| crystal | space group | system | method | remark | result | measured |
|---|---|---|---|---|---|---|
| ordered GaP₀.₅As₀.₅ | Pmn2₁ | - | r2SCAN+D3(BJ)-ATM | - | volume per atom 21.2 Å3/atom | - |
| Sc₂InN₃ | P3̄m1 | - | PBEsol | - | Voigt–Reuss–Hill shear modulus 124.6 GPa; Hill-averaged Young's modulus 310.1 GPa; elastic stiffness constant C11 400.5 GPa; elastic stiffness constant C12 112.5 GPa; elastic stiffness constant C13 102.3 GPa | - |
| Ta₂O₅ | Pmmn | +1% biaxial strain parallel to (100) | PET-MAD-S 1.6 (machine-learned potential) | - | strain energy 2.946 meV atom⁻¹; mean in-plane stress (negative in compression) 3.394 GPa | - |
| ScInGaAlS₆ | R3 | -1.5% biaxial strain parallel to (112̄0) | PBE | - | c-axis length 16.86 Å; mass density 3.771 g/cm³; average nearest-neighbour interatomic distance 2.450 Å; minimum first-shell distance around Ga 2.425 Å; maximum distance from Ga to its first-shell neighbors 2.585 Å; out-of-plane strain ε⊥ for the (112̄0) orientation 1.447 % | - |
| CaMgAsI | Pmm2 | - | HSE06@PBE | - | computed lowest direct band-gap energy E_dir 2.109 eV | - |
| TaW2 | Fmmm | - | PBEsol | - | density of states within about 0.2 eV of the Fermi energy 0.441 states/eV per atom; average band velocity magnitude at EF 7.976 10⁵ m/s | - |
| ordered Sn₀.₂₅Si₀.₇₅ | P4̄m2 | - | PBE | doubtful: the gap is so narrow that the bands may be inverted | orientationally averaged effective hole mass (harmonic average) 0.152 m0 | - |
| Cs₂FeGaS₄ | C2 | +3% biaxial strain parallel to (001) | LDA | - | net magnetic moment μ 0.00 μ_B/atom | - |
| LiMg | P6̄m2 | - | PBE | - | density of states within about 0.2 eV of the Fermi energy 0.484 states/eV per atom; average band velocity magnitude at EF 8.220 10⁵ m/s | - |
| Cu | I4/mmm | - | PBE+D3(BJ) | doubtful | average band velocity magnitude at EF 10.90 10⁵ m/s | - |
| zinc-blende HgTe | - | - | PBEsol+D3(BJ) | - | Voigt–Reuss–Hill shear modulus 13.44 GPa; Hill-averaged Young's modulus 37.22 GPa; elastic stiffness constant C44 19.78 GPa; polycrystalline shear wave velocity 1.301 km s⁻¹; θD^el 134.7 K | shear modulus 14.6 GPa (290 K, Hill average from single-crystal stiffnesses), Young's modulus 39.4 GPa (290 K, Hill average from single-crystal stiffnesses), C44 22.2 GPa, Debye temperature 141.5 K |
| InLi₃Se₂ | Cmme | at 1 gigapascals | PBEsol | - | volume per atom 23.6 Å3/atom | - |
| ordered Mg₀.₅Zn₀.₅F₂ | Cmmm | uniaxial strain ε = +0.8% along [010] | LDA | - | computed lowest direct band-gap energy E_dir 4.895 eV | - |
| TaNbSe₅ | Pm | - | r2SCAN | doubtful: it includes the strain energy of another functional's geometry | E_f -0.50 eV atom⁻¹ | - |
| NiAs-type MoN | P6₃/mmc | under biaxial strain of +2.25% in the (112̄0) plane, other dimensions fixed | rSCAN | - | computed energy gap 0.00 eV | unstrained MoN (hexagonal, ordered, P63mc): band gap 0 eV (a metal, no gap) |
| Pb₂BiTaO₆ | Fm3̄m | - | MACE-MPA-0 (machine-learned potential) | - | lowest zone-centre optic mode frequency (negative when imaginary) -209.8 cm⁻¹ | - |
| Sc₂Ge₂Te₅ | P3̄m1 | uniaxial strain ε = +0.5% along [112̄0] | rev-vdW-DF2 | - | average transverse strain -0.129 % | - |
| Cs₂PbSnBr₆ | Fm3̄m | - | r2SCAN | - | lattice parameter along the a axis 11.76 Å; mass density 4.370 g/cm³; average nearest-neighbour interatomic distance 3.167 Å; minimum first-shell distance around Cs 4.159 Å; maximum distance from Cs to its first-shell neighbors 4.159 Å | - |
| LuAuGe | P6₃mc | uniaxial strain ε = -1% along [0001] | PBEsol | doubtful | density of states within about 0.2 eV of the Fermi energy 0.156 states/eV per atom | - |
| In₂Hf₂O₇ | C2/m | - | r2SCAN | - | computed lowest direct band-gap energy E_dir 3.113 eV | - |
| cubic AgNbO₃ | - | - | LAK | without LO-TO splitting | highest Γ-point phonon frequency 474 cm⁻¹ | - |
| NdIr₃B₂ | P6/mmm | uniaxial strain ε = +1.2% along [112̄0] | PBEsol | - | net magnetic moment μ 0.56 μ_B/atom | - |
| zinc-blende BP | F-43m | - | PBE | - | orientationally averaged effective hole mass (harmonic average) 0.280 m0 | - |
| rock-salt VN | Fm-3m | - | WC | - | density of states within about 0.2 eV of the Fermi energy 0.808 states/eV per atom | - |
| ScGa₃Al₂N₆ | P3m1 | - | LDA | - | orientationally averaged effective hole mass (harmonic average) 0.808 m0 | - |
| Mg₂Co₃Ni₃C₂ | P4mm | - | MACE-MPA-0 (machine-learned potential) | - | Voigt–Reuss–Hill shear modulus 72.43 GPa; Hill-averaged Young's modulus 188.8 GPa; energy difference ΔE with respect to the P4̄m2 ordered configuration -12.98 meV atom⁻¹ | - |
| Pb6SSe3Te2 | P3m1 | - | MACE-MPA-0 (machine-learned potential) | - | incompressibility 42 GPa | - |
| 4H-GeC | - | -1% biaxial strain parallel to (0001) | GFN1-xTB (tight binding) | - | computed energy gap 3.13 eV | - |
| GeSi₂N₄ | R3m | at 2.5 gigapascals | GFN1-xTB (tight binding) | - | computed lowest direct band-gap energy E_dir 3.014 eV | - |
| calcite-type AlBO₃ | R3̄c | -1.5% biaxial strain parallel to (0001) | vdW-DF-C09 | - | strain energy 6.665 meV atom⁻¹; mean in-plane stress (negative in compression) -9.149 GPa | - |
| MgCd₃S₃Se | R3m | - | PBE | - | electron band mass 0.13 m0 | - |
| C15 ScAl₂ | - | - | r2SCAN | - | E_f -0.54 eV atom⁻¹ | formation enthalpy -0.4892 eV/atom (reaction calorimetry) |